Relaxed structures from a DFT study of Zr substituting for Hf at the (011) twin boundary in monoclinic HfO2

They can include metastable forms and reference structures, such as a clean host or a free molecule. Learned potentials proposed many of the starting structures, and made any amorphous part.

A slab (Hf107O216Zr), relaxed in r2SCAN:
324
Lattice="9.3556 -7.3571 0 5.9847 7.3571 0 0 0 45.45" pbc="T T F"
O 8.662 -2.859 6.503
O 4.405 4.475 6.483
O 9.523 4.486 6.492
O 2.837 0.816 7.196
O 7.914 0.829 7.238
O 12.99 0.873 7.284
Hf 7.852 -4.54 7.381
Hf 3.598 2.772 7.367
Hf 8.707 2.803 7.363
Hf 2.963 -1.284 7.54
Zr 13.184 -1.294 7.525
Hf 8.069 -1.274 7.55
O 9.582 -5.31 7.783
O 11.708 -2.673 7.781
O 6.595 -2.641 7.785
O 5.342 2.066 7.787
O 10.435 2.067 7.784
O 7.462 4.717 7.781
O 4.226 -1.619 9.034
O 9.34 -1.622 9.036
O 5.096 5.735 9.036
O 7.129 -4.585 9.294
Hf 1.238 1.353 9.33
Hf 6.369 1.354 9.315
Hf 11.496 1.353 9.288
O 2.878 2.736 9.283
O 7.99 2.76 9.281
O 12.104 -0.658 9.405
O 1.89 -0.639 9.392
O 7.005 -0.645 9.402
Hf 5.92 -2.643 9.687
Hf 11.033 -2.647 9.683
Hf 6.79 4.71 9.683
O 10.773 3.148 10.248
O 9.892 -4.206 10.262
O 4.689 0.793 10.349
O 9.805 0.796 10.334
O 5.653 3.15 10.258
O 8.921 -6.562 10.356
Hf 3.464 -0.745 10.883
Hf 8.586 -0.74 10.884
Hf 13.685 -0.75 10.883
O 7.509 -2.708 11.134
O 12.622 -2.72 11.124
O 8.382 4.645 11.123
Hf 8.161 -4.754 11.238
Hf 3.927 2.596 11.229
Hf 9.049 2.598 11.221
O 2.365 1.123 11.331
O 7.485 1.128 11.325
O 12.59 1.125 11.324
O 5.159 -1.744 11.476
O 10.276 -1.744 11.477
O 6.033 5.615 11.474
O 9.367 -5.251 12.788
O 5.125 2.105 12.786
O 10.238 2.105 12.784
O 2.835 -0.81 12.927
O 7.95 -0.804 12.928
O 13.06 -0.812 12.925
Hf 6.377 -2.259 13.035
Hf 11.487 -2.266 13.036
Hf 7.246 5.093 13.032
O 7.033 -4.3 13.118
O 2.792 3.056 13.117
O 7.908 3.059 13.114
Hf 11.926 1.086 13.35
Hf 1.699 1.087 13.355
Hf 6.817 1.09 13.351
O 5.612 -0.464 13.852
O 10.725 -0.467 13.854
O 6.482 6.891 13.852
O 4.716 -2.834 14.122
O 9.828 -2.835 14.125
O 5.586 4.522 14.121
Hf 8.609 -4.389 14.59
Hf 4.368 2.968 14.589
Hf 9.481 2.97 14.587
O 3.266 1.014 14.817
O 8.381 1.016 14.818
O 13.492 1.013 14.815
Hf 3.932 -1.004 14.907
Hf 9.045 -1.003 14.909
Hf 14.158 -1.005 14.908
O 7.469 -2.462 14.994
O 12.582 -2.463 14.994
O 8.34 4.895 14.993
O 10.251 -5.483 15.174
O 6.012 1.876 15.171
O 11.124 1.875 15.17
O 5.153 -1.331 16.502
O 10.267 -1.331 16.502
O 6.024 6.025 16.501
O 7.977 -4.423 16.596
O 3.736 2.935 16.597
O 8.85 2.936 16.596
Hf 2.175 1.488 16.703
Hf 7.289 1.489 16.702
Hf 12.401 1.488 16.701
O 2.795 -0.568 16.803
O 7.908 -0.567 16.803
O 13.022 -0.568 16.803
Hf 6.807 -2.463 17.013
Hf 11.92 -2.463 17.014
Hf 7.679 4.895 17.013
O 5.599 -4.031 17.396
O 10.713 -4.031 17.397
O 6.471 3.326 17.397
O 10.062 -6.415 18.122
O 5.82 0.942 18.12
O 10.933 0.942 18.12
Hf 4.325 -0.642 18.363
Hf 9.438 -0.642 18.363
Hf 14.551 -0.642 18.363
O 8.352 -2.618 18.472
O 3.339 1.263 18.525
O 8.453 1.263 18.525
O 13.566 1.263 18.525
O 4.11 4.739 18.472
O 9.224 4.739 18.472
Hf 9.127 -4.586 18.607
Hf 4.886 2.772 18.607
Hf 9.999 2.772 18.607
O 5.961 -1.699 18.882
O 11.074 -1.699 18.883
O 6.832 5.658 18.882
O 5.398 -4.216 20.141
O 10.511 -4.216 20.142
O 6.269 3.141 20.142
O 7.897 -4.437 20.35
O 3.195 -0.721 20.262
O 8.309 -0.721 20.261
O 13.422 -0.721 20.262
Hf 2.19 1.276 20.293
Hf 7.304 1.276 20.293
Hf 12.417 1.276 20.293
O 3.654 2.92 20.35
O 8.768 2.92 20.35
Hf 7.098 -2.516 20.357
Hf 12.211 -2.516 20.357
Hf 7.969 4.841 20.357
O 9.665 -6.517 20.894
O 5.423 0.84 20.894
O 10.536 0.84 20.894
O 5.974 -1.735 21.796
O 11.088 -1.735 21.796
O 6.846 5.622 21.796
Hf 9.048 -4.78 22.147
O 8.352 -2.673 22.134
O 3.058 1.169 22.111
O 8.171 1.169 22.11
O 13.285 1.169 22.11
Hf 4.806 2.578 22.147
Hf 9.919 2.578 22.146
O 4.11 4.684 22.134
O 9.224 4.684 22.134
Hf 4.352 -0.647 22.338
Hf 9.465 -0.647 22.338
Hf 14.579 -0.647 22.338
O 5.661 -4.199 23
O 10.774 -4.199 23
O 6.532 3.158 23
O 9.585 -6.506 23.361
O 5.343 0.851 23.361
O 10.457 0.851 23.361
Hf 6.808 -2.564 23.649
Hf 11.922 -2.564 23.649
Hf 7.679 4.793 23.649
O 2.734 -0.638 23.885
O 7.847 -0.638 23.885
O 12.961 -0.638 23.885
O 7.944 -4.424 24.048
Hf 2.094 1.396 24.034
Hf 7.207 1.396 24.034
Hf 12.321 1.396 24.034
O 3.702 2.934 24.048
O 8.816 2.933 24.048
O 5.034 -1.671 24.157
O 10.148 -1.671 24.157
O 5.906 5.686 24.157
O 10.369 -5.212 25.594
O 6.127 2.145 25.594
O 11.24 2.145 25.594
O 7.439 -2.506 25.68
O 12.553 -2.506 25.68
Hf 3.926 -1.017 25.748
Hf 9.04 -1.017 25.748
Hf 14.153 -1.017 25.748
O 8.311 4.851 25.68
O 3.263 1.021 25.84
O 8.376 1.021 25.84
O 13.489 1.021 25.84
Hf 8.584 -4.372 26.104
Hf 4.342 2.986 26.104
Hf 9.455 2.986 26.104
O 4.621 -2.782 26.705
O 9.734 -2.782 26.705
O 0.548 -0.426 26.672
O 5.661 -0.426 26.672
O 10.775 -0.426 26.672
O 5.492 4.576 26.705
Hf 1.693 1.143 27.343
Hf 6.806 1.143 27.343
Hf 11.919 1.143 27.342
O 7.017 -4.269 27.601
Hf 6.377 -2.227 27.623
Hf 11.49 -2.227 27.623
O 2.775 3.088 27.601
O 7.889 3.088 27.601
Hf 7.248 5.131 27.623
O 2.829 -0.748 27.734
O 7.942 -0.748 27.734
O 13.055 -0.748 27.734
O 9.3 -5.3 27.901
O 5.058 2.057 27.901
O 10.171 2.057 27.901
O 5.215 -1.631 29.197
O 10.329 -1.631 29.197
O 6.086 5.726 29.197
O 2.334 1.18 29.372
O 7.448 1.18 29.372
O 12.561 1.18 29.372
Hf 8.151 -4.689 29.478
O 7.512 -2.647 29.519
O 12.626 -2.647 29.519
Hf 3.908 2.668 29.478
Hf 9.022 2.669 29.478
O 8.384 4.71 29.518
Hf 3.476 -0.71 29.775
Hf 8.589 -0.71 29.775
Hf 13.703 -0.71 29.775
O 8.881 -6.491 30.371
O 9.89 -4.122 30.402
O 4.639 0.866 30.371
O 9.752 0.866 30.371
O 5.648 3.235 30.402
O 10.762 3.235 30.402
Hf 5.937 -2.547 30.997
Hf 11.051 -2.547 30.997
Hf 6.809 4.81 30.997
O 1.898 -0.612 31.263
O 7.012 -0.612 31.263
O 12.125 -0.612 31.263
Hf 1.265 1.431 31.298
Hf 6.378 1.43 31.298
Hf 11.492 1.43 31.298
O 7.076 -4.437 31.418
O 2.834 2.92 31.418
O 7.947 2.92 31.418
O 4.204 -1.614 31.57
O 9.317 -1.614 31.57
O 5.075 5.743 31.57
O 9.44 -5.356 32.875
O 5.198 2.001 32.875
O 10.311 2.001 32.875
O 6.58 -2.52 33.04
O 11.694 -2.52 33.04
O 7.451 4.837 33.04
Hf 3.032 -1.037 33.159
Hf 8.145 -1.037 33.159
Hf 13.258 -1.037 33.159
O 2.397 1.01 33.18
O 7.511 1.01 33.18
O 12.624 1.01 33.18
Hf 7.721 -4.407 33.467
Hf 3.479 2.951 33.467
Hf 8.593 2.951 33.467
O 3.78 -2.839 34.034
O 8.893 -2.839 34.034
O 4.651 4.518 34.034
O 4.77 -0.473 34.077
O 9.883 -0.473 34.077
O 5.641 6.884 34.077
Hf 10.174 -6.269 34.632
Hf 5.932 1.089 34.632
Hf 11.046 1.088 34.632
O 6.136 -4.308 34.938
O 11.249 -4.307 34.937
O 7.007 3.05 34.937
Hf 5.536 -2.255 34.965
Hf 10.649 -2.255 34.965
Hf 6.407 5.102 34.965
O 1.962 -0.767 35.102
O 7.076 -0.767 35.102
O 12.189 -0.767 35.102
O 8.436 -5.33 35.27
O 4.194 2.027 35.27
O 9.307 2.027 35.27
O 4.338 -1.739 36.546
O 9.451 -1.739 36.546
O 5.209 5.618 36.546
O 1.424 1.145 36.681
O 6.538 1.145 36.681
O 11.651 1.145 36.681
Hf 7.242 -4.697 36.842
O 6.667 -2.681 36.85
O 11.78 -2.681 36.85
Hf 2.999 2.66 36.842
Hf 8.113 2.66 36.842
O 7.538 4.676 36.85
Hf 2.641 -0.846 37.335
Hf 7.755 -0.846 37.335
Hf 12.868 -0.846 37.335
O 8.93 -4.168 37.765
O 3.679 0.875 37.836
O 8.793 0.875 37.836
O 13.906 0.875 37.836
O 4.688 3.19 37.765
O 9.801 3.189 37.765
Hf 5.057 -2.562 38.3
Hf 10.171 -2.562 38.3
Hf 5.929 4.795 38.3
Hf 9.811 -5.983 38.364
Hf 5.569 1.374 38.364
Hf 10.682 1.374 38.364
O 0.951 -0.619 38.612
O 6.064 -0.619 38.612
O 11.178 -0.619 38.612
O 6.03 -4.473 38.766
O 11.143 -4.473 38.766
O 6.901 2.884 38.766
O 3.435 -1.72 38.945
O 8.548 -1.72 38.945
O 13.662 -1.72 38.945

A slab (Hf107O216Zr), relaxed in r2SCAN:
324
Lattice="9.3556 -7.3571 0 5.9847 7.3571 0 0 0 45.45" pbc="T T F"
O 8.649 -2.873 6.5
O 4.407 4.484 6.5
O 9.521 4.484 6.5
O 2.799 0.826 7.243
O 7.912 0.826 7.243
O 13.025 0.826 7.244
Hf 7.841 -4.559 7.367
Hf 3.599 2.798 7.367
Hf 8.713 2.798 7.367
Hf 2.951 -1.285 7.548
Hf 8.064 -1.284 7.548
Hf 13.178 -1.285 7.548
O 9.574 -5.301 7.781
O 6.586 -2.646 7.783
O 11.7 -2.646 7.783
O 5.332 2.056 7.781
O 10.445 2.056 7.781
O 7.458 4.711 7.783
O 4.22 -1.622 9.035
O 9.333 -1.622 9.035
O 5.091 5.735 9.035
O 7.119 -4.602 9.282
Hf 1.251 1.351 9.307
Hf 6.364 1.351 9.308
Hf 11.478 1.351 9.307
O 2.876 2.755 9.282
O 7.99 2.755 9.282
O 1.883 -0.65 9.4
O 6.996 -0.65 9.4
O 12.11 -0.65 9.4
Hf 5.914 -2.648 9.683
Hf 11.027 -2.648 9.683
Hf 6.785 4.709 9.683
O 8.926 -6.564 10.345
O 9.892 -4.211 10.252
O 4.684 0.793 10.345
O 9.797 0.793 10.345
O 5.649 3.146 10.252
O 10.763 3.146 10.252
Hf 3.462 -0.746 10.884
Hf 8.575 -0.746 10.884
Hf 13.689 -0.746 10.884
O 7.505 -2.715 11.125
O 12.618 -2.715 11.125
O 8.376 4.642 11.125
Hf 8.165 -4.76 11.227
Hf 3.923 2.597 11.227
Hf 9.037 2.597 11.227
O 2.363 1.124 11.325
O 7.477 1.124 11.325
O 12.59 1.124 11.325
O 5.157 -1.746 11.475
O 10.27 -1.746 11.475
O 6.028 5.611 11.475
O 9.364 -5.252 12.784
O 5.122 2.105 12.784
O 10.235 2.105 12.784
O 2.831 -0.81 12.925
O 7.945 -0.81 12.925
O 13.058 -0.81 12.925
Hf 6.372 -2.264 13.033
Hf 11.485 -2.264 13.033
Hf 7.243 5.093 13.033
O 7.031 -4.301 13.115
O 2.789 3.056 13.115
O 7.902 3.056 13.115
Hf 1.697 1.087 13.35
Hf 6.81 1.087 13.35
Hf 11.924 1.087 13.35
O 5.607 -0.466 13.85
O 10.72 -0.467 13.85
O 6.478 6.891 13.85
O 4.712 -2.835 14.122
O 9.825 -2.835 14.122
O 5.583 4.522 14.122
Hf 8.606 -4.389 14.587
Hf 4.364 2.968 14.587
Hf 9.478 2.968 14.587
O 3.263 1.013 14.815
O 8.376 1.013 14.815
O 13.49 1.013 14.815
Hf 3.929 -1.005 14.907
Hf 9.042 -1.005 14.907
Hf 14.155 -1.005 14.907
O 7.465 -2.463 14.992
O 12.579 -2.463 14.992
O 8.337 4.894 14.992
O 10.249 -5.483 15.17
O 6.007 1.874 15.17
O 11.12 1.874 15.17
O 5.15 -1.332 16.5
O 10.264 -1.332 16.5
O 6.022 6.025 16.5
O 7.975 -4.423 16.595
O 3.733 2.934 16.595
O 8.846 2.934 16.595
Hf 2.172 1.488 16.701
Hf 7.285 1.488 16.701
Hf 12.398 1.488 16.701
O 2.792 -0.568 16.802
O 7.905 -0.568 16.802
O 13.019 -0.568 16.802
Hf 6.804 -2.463 17.012
Hf 11.917 -2.463 17.012
Hf 7.675 4.894 17.012
O 5.596 -4.032 17.395
O 10.71 -4.032 17.395
O 6.468 3.326 17.395
O 10.058 -6.416 18.119
O 5.816 0.941 18.119
O 10.93 0.941 18.119
Hf 4.322 -0.642 18.361
Hf 9.435 -0.642 18.361
Hf 14.549 -0.642 18.361
O 8.35 -2.618 18.471
O 3.336 1.263 18.524
O 8.449 1.263 18.524
O 13.562 1.263 18.524
O 4.107 4.739 18.471
O 9.221 4.739 18.471
Hf 9.125 -4.586 18.606
Hf 4.882 2.771 18.606
Hf 9.996 2.771 18.606
O 5.958 -1.699 18.881
O 11.071 -1.699 18.881
O 6.829 5.658 18.881
O 5.395 -4.216 20.14
O 10.509 -4.216 20.14
O 6.267 3.141 20.14
O 7.894 -4.437 20.349
O 3.193 -0.721 20.26
O 8.306 -0.721 20.26
O 13.42 -0.721 20.26
Hf 2.188 1.276 20.292
Hf 7.302 1.276 20.292
Hf 12.415 1.276 20.292
O 3.652 2.92 20.349
O 8.765 2.92 20.349
Hf 7.096 -2.515 20.356
Hf 12.209 -2.515 20.356
Hf 7.967 4.842 20.356
O 9.663 -6.517 20.893
O 5.421 0.84 20.893
O 10.534 0.84 20.893
O 5.973 -1.735 21.795
O 11.086 -1.735 21.795
O 6.844 5.622 21.795
Hf 9.046 -4.779 22.145
O 8.351 -2.673 22.133
O 3.056 1.169 22.11
O 8.17 1.169 22.11
O 13.283 1.169 22.11
Hf 4.804 2.578 22.145
Hf 9.918 2.578 22.145
O 4.108 4.684 22.133
O 9.222 4.684 22.133
Hf 4.35 -0.646 22.338
Hf 9.464 -0.646 22.338
Hf 14.577 -0.646 22.338
O 5.659 -4.199 22.999
O 10.773 -4.199 22.999
O 6.531 3.159 22.999
O 9.584 -6.505 23.36
O 5.341 0.852 23.36
O 10.455 0.852 23.36
Hf 6.807 -2.564 23.648
Hf 11.92 -2.564 23.648
Hf 7.678 4.793 23.648
O 2.732 -0.638 23.884
O 7.846 -0.638 23.884
O 12.959 -0.638 23.884
O 7.943 -4.423 24.047
Hf 2.092 1.396 24.033
Hf 7.205 1.396 24.033
Hf 12.319 1.396 24.033
O 3.7 2.934 24.047
O 8.814 2.934 24.047
O 5.033 -1.67 24.156
O 10.146 -1.67 24.156
O 5.904 5.687 24.156
O 10.367 -5.211 25.594
O 6.125 2.146 25.594
O 11.239 2.146 25.594
O 7.438 -2.505 25.679
O 12.551 -2.505 25.68
Hf 3.925 -1.017 25.747
Hf 9.038 -1.017 25.747
Hf 14.152 -1.017 25.747
O 8.309 4.852 25.68
O 3.261 1.022 25.839
O 8.375 1.022 25.839
O 13.488 1.021 25.839
Hf 8.583 -4.371 26.104
Hf 4.34 2.986 26.104
Hf 9.454 2.986 26.104
O 4.619 -2.781 26.704
O 9.733 -2.781 26.704
O 0.547 -0.425 26.672
O 5.66 -0.425 26.671
O 10.774 -0.425 26.672
O 5.49 4.576 26.704
Hf 1.691 1.143 27.342
Hf 6.805 1.144 27.342
Hf 11.918 1.143 27.342
O 7.016 -4.269 27.6
Hf 6.376 -2.226 27.622
Hf 11.489 -2.226 27.623
O 2.774 3.089 27.6
O 7.887 3.089 27.6
Hf 7.247 5.131 27.623
O 2.827 -0.747 27.733
O 7.941 -0.747 27.733
O 13.054 -0.747 27.733
O 9.299 -5.3 27.9
O 5.057 2.057 27.9
O 10.17 2.057 27.9
O 5.214 -1.63 29.195
O 10.328 -1.63 29.197
O 6.085 5.728 29.196
O 2.333 1.181 29.371
O 7.447 1.181 29.371
O 12.56 1.18 29.371
Hf 8.15 -4.688 29.478
O 7.512 -2.647 29.517
O 12.625 -2.646 29.518
Hf 3.907 2.67 29.478
Hf 9.021 2.67 29.478
O 8.382 4.711 29.518
Hf 3.475 -0.709 29.774
Hf 8.588 -0.709 29.774
Hf 13.701 -0.709 29.775
O 8.879 -6.49 30.371
O 9.89 -4.121 30.401
O 4.637 0.867 30.371
O 9.751 0.867 30.371
O 5.648 3.236 30.401
O 10.761 3.236 30.401
Hf 5.937 -2.546 30.996
Hf 11.051 -2.546 30.998
Hf 6.807 4.811 30.997
O 1.897 -0.61 31.262
O 7.011 -0.61 31.261
O 12.123 -0.611 31.263
Hf 1.264 1.432 31.297
Hf 6.377 1.432 31.297
Hf 11.491 1.432 31.298
O 7.075 -4.436 31.418
O 2.833 2.922 31.418
O 7.946 2.921 31.417
O 4.203 -1.614 31.568
O 9.316 -1.615 31.569
O 5.073 5.743 31.57
O 9.441 -5.352 32.875
O 5.197 2.006 32.874
O 10.311 2.004 32.874
O 6.581 -2.517 33.038
O 11.691 -2.519 33.042
O 7.451 4.838 33.039
Hf 3.031 -1.035 33.157
Hf 8.147 -1.035 33.157
Hf 13.256 -1.036 33.159
O 2.397 1.012 33.179
O 7.509 1.012 33.178
O 12.624 1.012 33.179
Hf 7.722 -4.404 33.466
Hf 3.477 2.954 33.468
Hf 8.591 2.952 33.465
O 3.779 -2.838 34.033
O 8.891 -2.836 34.04
O 4.65 4.52 34.035
O 4.772 -0.472 34.071
O 9.884 -0.472 34.075
O 5.64 6.886 34.075
Hf 10.175 -6.268 34.631
Hf 5.929 1.093 34.629
Hf 11.045 1.091 34.632
O 6.136 -4.305 34.934
O 11.247 -4.306 34.94
O 7.006 3.052 34.937
Hf 5.535 -2.254 34.962
Hf 10.647 -2.253 34.973
Hf 6.406 5.104 34.964
O 1.963 -0.766 35.098
O 7.076 -0.764 35.101
O 12.188 -0.765 35.104
O 8.436 -5.329 35.269
O 4.192 2.028 35.269
O 9.305 2.027 35.269
O 4.342 -1.733 36.543
O 5.21 5.624 36.545
O 9.454 -1.719 36.55
O 1.424 1.141 36.679
O 6.543 1.145 36.678
O 11.651 1.154 36.678
Hf 7.245 -4.693 36.84
O 6.672 -2.677 36.845
Hf 2.996 2.662 36.844
Hf 8.114 2.666 36.841
O 7.538 4.679 36.847
O 11.779 -2.68 36.853
Hf 2.643 -0.845 37.332
Hf 7.755 -0.833 37.312
Hf 12.865 -0.842 37.333
O 8.932 -4.173 37.767
O 3.684 0.874 37.83
O 8.794 0.88 37.84
O 13.903 0.875 37.836
O 4.689 3.19 37.759
O 9.804 3.2 37.757
Hf 5.064 -2.554 38.296
Zr 10.173 -2.556 38.337
Hf 5.927 4.797 38.297
Hf 9.81 -5.989 38.362
Hf 5.571 1.376 38.361
Hf 10.685 1.388 38.363
O 0.952 -0.623 38.612
O 6.071 -0.615 38.607
O 11.19 -0.592 38.624
O 6.032 -4.461 38.766
O 11.152 -4.496 38.771
O 6.901 2.888 38.763
O 3.44 -1.715 38.943
O 8.541 -1.719 38.942
O 13.657 -1.724 38.943
